Simulation summary

| crystal | space group | case | functional | remark | result |
|---|---|---|---|---|---|
| gas-phase reaction of TaBr5 with CH3CH(CH3)OH to form Ta(CH3CH(CH3)O)Br4 by proton transfer and HBr elimination | - | - | PBE0-D3(BJ)//ωB97X-D3(BJ) | the same calculation in ωB97M-V missed its lab check on transition metals' reaction enthalpies | reaction enthalpy at 298 K -42.0 kJ/mol |
| cubic In2O3 | - | vacancy–N complex (VO–NO), net spin moment: 0 μB for charge +3, 1 μB for charge +2, metastable defect configuration for charge +2 | HSE | one charge is never the lowest (negative U); the pair isn't bound at some charges; depends on the cell's size | mass-weighted displacement ΔQ between the charge states (+3/+2) 1.23 amu^½ Å; largest displacement of an atom between the charge states (+3/+2) 0.06 Å |
| 3C-SiC | F-43m | Au on Si's site, net spin 1 μB at charge +2 and 2 μB at charge +1 | DD-r2SCAN | such values missed their lab check | relaxation energy (charge +2, from the geometry of charge +1) 0.20 eV; Huang Rhys factor (charge +2, from the geometry of charge +1) 3.2; effective phonon energy (charge +2, along the +2/+1 configuration coordinate) 49 meV; relaxation energy (charge +1, from the geometry of charge +2) 0.22 eV; Huang Rhys factor (charge +1, from the geometry of charge +2) 3.3; effective phonon energy (charge +1, along the +2/+1 configuration coordinate) 52 meV |
| GaAlAs2 (P-4m2) at a substitutional Be doping level of 1.4×10²¹/cm³ (12.5% of Al positions) | - | non-SOC calculation, ordered alloy host at its undoped r2SCAN lattice constants, periodic neutral impurity array | TASK on r2SCAN geometries | the same calculation in HSE06 missed its lab check | optical effective mass along c (undoped host with as many holes in rigid bands) 0.503 m_e; optical effective mass perpendicular to c (undoped host with as many holes in rigid bands) 0.503 m_e |
| amorphous Ga-Zn-O with Ga:Zn = 1:1 | - | Ga atom (bonded to 4 O at 1.81 to 1.92 Å) (the 6th highest in coupling of 6 such), non-defective cell, melt-quench realization 3 | LAK on r2SCAN geometries | such values missed their lab check; a learned potential made the glass | quadrupole coupling C_Q of ⁷¹Ga -19.8 MHz |
| surface step SiH3N(CH3)2* → N(CH3)2* + SiH3* on Si-terminated tetragonal MoSi2(112) with a preadsorbed I coverage of 5.6 nm⁻² | - | slab cell with a surface area of 1.24 nm² | harmonic transition-state theory on RPBE//rev-vdW-DF2 | the surface itself rearranges; the layer rearranges into a higher form than its reference, and a lower one may exist; the search may have missed a lower arrangement of the layer; may be too fast, as any rise to the separated fragments isn't counted | log10 of the reaction probability per collision from the gas (300 °C, if the layer doesn't block it) -34.4 |
| amorphous Ga-Zn oxide (Ga:Zn = 2:1) | - | O atom (bonded to 3 Ga; 3.40 Å from the defect) at an O vacancy holding two H (charge 0; as two H on metals; the missing O was bonded to 2 Ga and 2 Zn; nearest metals Zn at 1.7 Å, Ga at 2.0 Å, Ga at 2.2 Å, Zn at 2.4 Å and Zn at 3.5 Å) | r²SCAN | not checked against measurements; a learned potential made the glass; with the core hole its sign may differ | initial-state O 1s binding-energy shift (relative to its element's mean in the defect-free film) 0.75 eV; initial-state O 1s binding-energy shift (relative to the same atom without the defect) -0.10 eV |
| α-quartz SiO2(10-10) with 7.6 vicinal silanols per nm², after adsorbing 3.1 HF per nm² | - | removal of one surface atom as H2O(g), 1.31 nm² slab cell | r2SCAN+rVV10 | not checked against measurements; an upper bound | removal energy (at the easiest site found, with any ligands taken from the surface) 0.64 eV |
| Rh(CH2CHCHCH2)Cp adsorbed on Rh(111) precovered with 7.6 CO per nm² | - | slab cell with a surface area of 1.57 nm² | RPBE//rev-vdW-DF2 | the same calculation in rev-vdW-DF2 missed its lab check on clean surfaces | formation energy (against Rh(CH2CHCHCH2)Cp(g)) 1.17 eV; change in adsorption energy from the clean surface (positive if weaker) 1.74 eV |
| amorphous In-Ga oxide (In:Ga = 2:1) | - | O atom (bonded to 1 In and 2 Ga; 2.54 Å from the defect) at interstitial H (charge +1; as a hydroxyl; nearest metals Ga at 2.4 Å, In at 2.6 Å, Ga at 2.8 Å, Ga at 2.9 Å and In at 3.0 Å) | HSE06 on r2SCAN geometries | such values missed their lab check; a learned potential made the glass | quadrupole coupling C_Q of ¹⁷O 5.93 MHz |
| zircon-type O4SiZr | - | Y–La complex (YZr–LaZr), charge 0, spin 1, about C1 symmetry, nucleus: Zr with 8 O at 2.05 to 2.30 Å, 2.12 Å from the atom with the most spin | PBEsol on HSE06 geometries | the defect's images may have set the spin's place | quadrupole coupling eQVzz/h of ⁹¹Zr -24.6 MHz; net spin on the atom (in its Voronoi cell) -0.009 electrons |
| hexagonal La2O3(0001) hydroxylated to 10.0 OH groups per nm² | - | band of the bend of OH bonded to three La (the lower in wavenumber of 2 such; 5 modes per cell) at the reacting site after the step O-H* + MoO2Cl2 → O-MoO2Cl* + HCl, 1.2 nm² per periodic cell | GGA-PBEsol | such values missed their lab check in r2SCAN+rVV10; one of several forms of this termination; the product may have lower forms | harmonic wavenumber (intensity-weighted mean) 523 cm-1 |
| TiN (titanium nitride) | Fm-3m | C bound to the N vacancy, C coordination: 6 Ti, incl. E_f(V_N) vs. elemental N, C source: CH4, H2 released | r2SCAN+rVV10 on rescaled r2SCAN geometries | not checked against measurements | solution energy (without zero-point energy) 2.92 eV; solution energy (with zero-point energy from r2SCAN) 2.38 eV |
| NbSi2 | P6222 | free-standing 1.32 nm thick (0001) film, 6 atomic layers | r²SCAN | - | density of states at the Fermi level 0.617 states/(eV atom) |
| 3C-GaP | - | Ti at the Ga position (TiGa), charge state 0, S = 1/2, approximate D2 symmetry | PBEsol on HSE06 geometries | another electronic state than HSE06's | net spin on all the Ga atoms 0.11 electrons; net spin on all the P atoms 0.08 electrons; net spin on all the Ti atoms 0.81 electrons |
| Zr–O bond cleavage in Zr(OH)3-OZr(OH)3 (ZrO2 cluster model) by acetic acid in aqueous solution | - | 3 additional explicit water molecules, 1 M etchant, alternative to the lowest pathway found, incoming group binds to the metal first | PBE0-D3(BJ)/SMD//B3LYP-D4 | this method missed its lab check; the metal has fewer neighbors than in many solids, so may react far more easily than its film; the metal may hold too few waters; ωB97M-V's barriers on metals are below measured ones; forms with a further bridge, which can be much lower, were left out | Gibbs energy barrier at 25 °C (largest rise from the reactants or any minimum reached first) 42.5 kJ/mol |
| Ta diffusion along the (21-31) twin boundary in hcp Ru | - | - | r²SCAN | this method missed its lab check | migration barrier of the pair of substitutional Ta and a vacancy on Ru sites (along [-12-1-3]) 2.24 eV; migration barrier of the pair of substitutional Ta and a vacancy on Ru sites (in the plane, perpendicular to [-12-1-3]) 2.24 eV |
| perovskite SrZrO3 with 1 N_O and 1 F_O substitutions in 8 formula units | - | stress-free P1 cell, most stable ordering found, pseudocubic frame with a ≤ b ≤ c | PBEsol on r2SCAN+rVV10 geometries | this method missed its lab check | optical permittivity along a 4.64; optical permittivity along b 4.67; optical permittivity along c 4.71 |
| acetylacetone (enol) adsorbed on Ge(100)-(2×1), with one SH and one H on each dimer, and every SH on the same side of the row | - | non-dissociative adsorption, θ = 0.78 nm⁻² | r2SCAN+rVV10 | - | deformation energy of the surface 0.04 eV; deformation energy of the adsorbate 0.02 eV; interaction energy of the deformed adsorbate and surface -0.59 eV; nonlocal dispersion term of the adsorption energy -0.30 eV |
| Si(001)–Si3N4 interface | - | Si atom (bonded to 1 N at 1.78 Å and 3 Si at 2.36 to 2.55 Å; 2.5 Å from the defect's centre; 1.5 Å into the Si from the interface) at a Si vacancy (charge -1; spin moment 1 μB; 3.8 Å into the Si from the interface) in a stack | HSE06 ΔSCF | atoms' shifts narrowly missed their lab check; one small model of the interface; the mean of any spin-split line; atoms move off their sites; the frozen core made Si's shifts 12% too large in test molecules | core-level Si 2p binding-energy shift (relative to the same atom without the defect) 0.53 eV |
| bilayer of H-MoSeTe (Te-Mo-Se from the bottom) on H-MoSeTe (Se-Mo-Te from the bottom) sliding from AbA BcB to AbA CaC stacking | - | site order: bottom to top, uppercase = anion | rev-vdW-DF2 | not checked against measurements; sensitive to the choice of valence shells | energy of a shear domain wall (Frenkel-Kontorova model) 0.869 eV/nm; energy of a tensile domain wall (Frenkel-Kontorova model) 1.383 eV/nm; width of a tensile domain wall (Frenkel-Kontorova model) 5.92 nm |
| aqueous cleavage of the Si-O bond of Si(OH)-O at a corner of the cube Si8O12, whose other corners bear H (a cluster model of SiO2) by acid hydrolysis with H3O⁺ | - | plus 3 explicit H2O, etchant conc. 1 M, proceeding associatively | ωB97M-V/SMD//B3LYP-D4 | this method missed its lab check; probably too high, as the hydronium must stay beside the bond | electronic energy of the product complex relative to the separated reactants -18.5 kJ/mol |
| hydroxylated monoclinic HfO2(-111) surface (2.3 terminal OH/nm², 2.3 bridging OH/nm²) | - | surface Hf atom (bonded to 6 O, and to O of the adsorbate; 1.6 Å below the adsorbate-free surface's top heavy atom) beside the adsorbed product of the step O-H* + O-Ga(OH)2* → (O)2Ga(OH)* + H2O (earlier: GaMe3 binds at O-H and loses Me as CH4, then H2O replaces the grafted group's Me with OH, releasing CH4 (twice)), adsorption density 0.76 nm⁻² | r2SCAN+rVV10 | the product may have lower forms | shortest bond length Hf-O 2.02 Å; longest bond length Hf-O 2.29 Å; bond length Hf-O (to the adsorbate) 2.33 Å |
| amorphous In-Ga-O with In:Ga = 1:5 | - | Ga atom (bonded to 5 O; 3.14 Å from the defect) at interstitial H (charge -1; as a hydroxyl; nearest metals Ga at 2.4 Å, Ga at 2.6 Å, Ga at 2.7 Å, Ga at 2.7 Å and Ga at 2.8 Å) | LAK on r2SCAN geometries | such values missed their lab check; a learned potential made the glass; metals trap two of the electrons, and in HSE06 such forms are almost never as stable as charge +1 | quadrupole coupling C_Q of ⁷¹Ga -10.8 MHz |